First-principles data

| compound | symmetry | theory | result |
|---|---|---|---|
| LaPd2Au | R-3m | r2SCAN | Pd–Au nearest-neighbor distance 2.74 angstrom; La–Pd nearest-neighbor distance 2.88 angstrom |
| monoclinic AuCsKP | P2_1/m | r2SCAN+rVV10 | Au–P nearest-neighbor distance 2.40 angstrom; K–P nearest-neighbor distance 3.37 angstrom; Cs–K nearest-neighbor distance 3.52 angstrom |
| triclinic C15H13ClN4O4 | P-1 | r2SCAN+rVV10 | H–N nearest-neighbor distance 1.03 angstrom; C–H nearest-neighbor distance 1.08 angstrom; C–N nearest-neighbor distance 1.15 angstrom; O–Cl nearest-neighbor distance 1.44 angstrom |
| orthorhombic MoO7Sr3Ti | Imm2 | r2SCAN+U | Mo–O nearest-neighbor distance 1.95 angstrom; Ti–O nearest-neighbor distance 1.95 angstrom; Sr–O nearest-neighbor distance 2.44 angstrom |
| rhombohedral KLuSe2 | R-3m | r2SCAN+rVV10 | Lu–Se nearest-neighbor distance 2.82 angstrom; K–Se nearest-neighbor distance 3.25 angstrom |
| rhombohedral Be2Cl8NpTl | R-3 | r2SCAN+rVV10 | Be–Cl nearest-neighbor distance 1.93 angstrom; Np–Cl nearest-neighbor distance 2.76 angstrom; Tl–Cl nearest-neighbor distance 3.49 angstrom |
| Sc4RhPd2Ga | R-3m | r2SCAN | Sc–Rh nearest-neighbor distance 2.76 angstrom; Sc–Pd nearest-neighbor distance 2.80 angstrom; Sc–Ga nearest-neighbor distance 2.88 angstrom |
| C8H18Br4Si2 | P-1 | r2SCAN+rVV10 | C–H nearest-neighbor distance 1.09 angstrom; minimum C–C interatomic distance 1.53 angstrom; Si–C nearest-neighbor distance 1.89 angstrom; Si–Br nearest-neighbor distance 2.23 angstrom |
| rhombohedral BaCuSrZn | R3m | r2SCAN+rVV10 | Cu–Zn nearest-neighbor distance 2.55 angstrom; Sr–Zn nearest-neighbor distance 3.24 angstrom; Ba–Cu nearest-neighbor distance 3.36 angstrom |
| cubic AgCu4Dy | F-43m | r2SCAN | minimum Cu–Cu interatomic distance 2.48 angstrom; Cu–Ag nearest-neighbor distance 2.93 angstrom; Dy–Cu nearest-neighbor distance 2.93 angstrom |
| orthorhombic Cu2NbS4Tl | Ama2 | r2SCAN | Nb–S nearest-neighbor distance 2.29 angstrom; Cu–S nearest-neighbor distance 2.31 angstrom; Tl–S nearest-neighbor distance 3.21 angstrom |
| monoclinic C10H14N8NiO2 | C2/m | r2SCAN+rVV10 | C–H nearest-neighbor distance 1.09 angstrom; C–N nearest-neighbor distance 1.17 angstrom; C–O nearest-neighbor distance 1.25 angstrom; Ni–N nearest-neighbor distance 2.04 angstrom |
| hexagonal AuMg3Pd2Y3 | P-62m | r2SCAN | Mg–Au nearest-neighbor distance 2.76 angstrom; Mg–Pd nearest-neighbor distance 2.85 angstrom; Y–Pd nearest-neighbor distance 3.05 angstrom |
| orthorhombic Ni5Sn2Sr | Immm | r2SCAN | minimum Ni–Ni interatomic distance 2.36 angstrom; Ni–Sn nearest-neighbor distance 2.50 angstrom; Sr–Ni nearest-neighbor distance 3.14 angstrom |
| monoclinic Ba2BiGdO6 | C2/m | r2SCAN | Bi–O nearest-neighbor distance 2.10 angstrom; Gd–O nearest-neighbor distance 2.26 angstrom; Ba–O nearest-neighbor distance 2.73 angstrom |
| Sc4MgRh2Zn | R-3m | r2SCAN | Sc–Zn nearest-neighbor distance 2.79 angstrom; Sc–Rh nearest-neighbor distance 2.82 angstrom; Sc–Mg nearest-neighbor distance 2.89 angstrom |
| tetragonal Ge2Rh2Sr | I4/mmm | r2SCAN | Rh–Ge nearest-neighbor distance 2.45 angstrom; Sr–Ge nearest-neighbor distance 3.30 angstrom |
| monoclinic Ga3N3V4Zr2 | C2/c | r2SCAN | V–N nearest-neighbor distance 1.99 angstrom; Zr–N nearest-neighbor distance 2.24 angstrom; minimum Ga–Ga interatomic distance 2.63 angstrom |
| trigonal FeP8W | P-31c | r2SCAN | Fe–P nearest-neighbor distance 2.23 angstrom; minimum P–P interatomic distance 2.24 angstrom; W–P nearest-neighbor distance 2.49 angstrom |
| Ra4US6 | R-3c | r2SCAN+rVV10 | U–S nearest-neighbor distance 2.73 angstrom; Ra–S nearest-neighbor distance 3.20 angstrom |
| tetragonal Ba2Cu2O11Tb2Ti2 | P4/mmm | r2SCAN+U | Ti–O nearest-neighbor distance 1.86 angstrom; Cu–O nearest-neighbor distance 1.95 angstrom; Tb–O nearest-neighbor distance 2.41 angstrom; Ba–O nearest-neighbor distance 2.77 angstrom |
| CsBSe2 | C2/c | r2SCAN+rVV10 | B–Se nearest-neighbor distance 2.08 angstrom; Cs–Se nearest-neighbor distance 3.63 angstrom |
| orthorhombic Al10LaMg2 | Fmmm | r2SCAN | minimum Al–Al interatomic distance 2.68 angstrom; minimum Mg–Mg interatomic distance 2.76 angstrom; La–Al nearest-neighbor distance 3.36 angstrom |
| monoclinic As4Ni3PdTi2Zr | Pm | r2SCAN | Ni–As nearest-neighbor distance 2.31 angstrom; Pd–As nearest-neighbor distance 2.46 angstrom; Zr–As nearest-neighbor distance 2.60 angstrom; Ti–As nearest-neighbor distance 2.61 angstrom |
| monoclinic Na3PuSe6V2 | C2/m | r2SCAN | V–Se nearest-neighbor distance 2.63 angstrom; Pu–Se nearest-neighbor distance 2.83 angstrom; Na–Se nearest-neighbor distance 2.87 angstrom |
| trigonal AuPdSbSn | P3m1 | r2SCAN | Pd–Sb nearest-neighbor distance 2.77 angstrom; Pd–Sn nearest-neighbor distance 2.77 angstrom; Pd–Au nearest-neighbor distance 2.79 angstrom |
| rhombohedral CdCe3Rb3S8 | R-3m | r2SCAN+rVV10 | Ce–S nearest-neighbor distance 2.76 angstrom; Cd–S nearest-neighbor distance 2.79 angstrom; Rb–S nearest-neighbor distance 3.31 angstrom |
| orthorhombic IrTm3 | Pnma | r2SCAN | Tm–Ir nearest-neighbor distance 2.70 angstrom |
| orthorhombic Cl2O11Te6 | Cmcm | r2SCAN+rVV10 | Te–O nearest-neighbor distance 1.90 angstrom; Te–Cl nearest-neighbor distance 2.99 angstrom |
| monoclinic AcO6RbSe2 | Cc | r2SCAN | Se–O nearest-neighbor distance 1.69 angstrom; Ac–O nearest-neighbor distance 2.55 angstrom; Rb–O nearest-neighbor distance 2.84 angstrom |
| SrNiSi | P213 | r2SCAN | Ni–Si nearest-neighbor distance 2.26 angstrom; Sr–Ni nearest-neighbor distance 2.91 angstrom |
| tetragonal MnPt5Sb | P4/mmm | r2SCAN | Pt–Sb nearest-neighbor distance 2.70 angstrom; Mn–Pt nearest-neighbor distance 2.78 angstrom; minimum Pt–Pt interatomic distance 2.78 angstrom |